Calculated properties

Compound & Symmetry & Method & Remark & Result \\
\hline
In$_{3}$As$_{2}$Sb & Pmn2$_{1}$ & PET-MAD-S 1.6 (machine-learned potential) & metallic, and in good metals electrons carry most of the heat; the lattice part leaves out scattering by electrons, so may be too high & lowest Γ-point phonon frequency excluding acoustic modes (imaginary reported as negative) 35.52 cm^-1; direction-averaged lattice contribution to the thermal conductivity at 300 K 10.10 W/m-K; κ$_{l}$,avg (300 K, no isotope scattering) 10.12 W/m-K \\
PdPtYLa & Amm2 & PBEsol & - & formation enthalpy -0.99 eV per atom \\
PdAu$_{2}$Mg$_{6}$ & P$\bar{3}$m1 & PBEsol & without LO-TO splitting & highest Γ-point phonon frequency 298 cm^-1 \\
AuYTe$_{2}$ & R$\bar{3}$m & LDA & - & atomic volume 33.8 Å^3/atom \\